| crystal | symmetry | method | bulk modulus [GPa] |
|---|---|---|---|
| CdCrO7S | P-1, No. 2 | DFT-r2SCAN | 10 |